dolerophanite (copper(II) oxysulfate) by vdW-DF2 → calculated smallest direct gap 0.41 eV
rock-salt CrN (Fm-3m), on the r2SCAN structure by B3LYP → calculated smallest direct gap 2.13 eV